First-principles data

[DFT-LDA] perovskite SrZrO₃ with 1 Zn substituting for Zr and 1 O vacancy per 8 formula units, most stable configuration found, fully relaxed, P1 symmetry, pseudocubic a ≤ b ≤ c, clamped single-domain values at 0 K (remark: the same calculation in r2SCAN+rVV10 missed its lab check): isotropic average of the static dielectric tensor = 28.1, ε_a(0) = 30.7, static dielectric tensor component ε_bb = 26.9, static relative permittivity along the c axis = 26.8